Calculated properties

Ag$_{4}$Zn$_{5}$Al [No. 123], (110) surface, 7.9-Å-thick slab by DFT (LDA) (remark: doubtful: it includes the strain energy of another functional's geometry) -> surface energy σ 1.2 J/m²
LaNi3Zn2 [Cmcm], (110) surface, 6.1 Å film by vdW-DF3-opt2 (remark: doubtful: it includes the strain energy of another functional's geometry) -> surface energy σ 1.4 J/m²
Zr$_{3}$Pt$_{2}$PdZn$_{3}$ [No. 189], (10$\bar{1}$0) surface, 12.4-Å-thick slab by MACE-MPA-0 (machine-learned potential) -> surface energy σ 1.8 J/m²
KInO2 [P63/mmc], (11-20) surface, 8.3 Å film by HISS (remark: doubtful: it includes the strain energy of another functional's geometry) -> surface energy σ 0.9 J/m²
Mg$_{2}$YPd$_{4}$Al [No. 166], (10$\bar{1}$0) surface, 6.5-Å-thick slab by DFT-PBEsol -> surface energy σ 1.4 J/m²
Cs$_{2}$BaI$_{4}$ [No. 12], (100) surface, 13.4-Å-thick slab by DFT (LDA) (remark: doubtful: it includes the strain energy of another functional's geometry) -> surface energy σ 0.1 J/m²
BaPt$_{2}$As [No. 122], (110) surface, 7.3-Å-thick slab by DFT (r2SCAN) -> surface energy σ 0.9 J/m²
V$_{5}$Pd [No. 12], (100) surface, 17.7-Å-thick slab by DFT-PBEsol -> surface energy σ 3.2 J/m²
Heusler GdCu$_{2}$In, (110) surface, 7.0-Å-thick slab by hybrid DFT (HSE06) (remark: doubtful: it includes the strain energy of another functional's geometry) -> surface energy σ 1.2 J/m²
Y$_{3}$Co [No. 62], (001) surface, 6.2-Å-thick slab by DFT-PBEsol -> surface energy σ 1.1 J/m²
SrAuZn$_{2}$Sn [No. 107], (100) surface, 6.7-Å-thick slab by hybrid DFT (HSE06) (remark: doubtful: it includes the strain energy of another functional's geometry) -> surface energy σ 0.8 J/m²
Co$_{2}$NiAl [No. 160], (11$\bar{2}$0) surface, 5.1-Å-thick slab by DFT-PBEsol -> surface energy σ 2.2 J/m²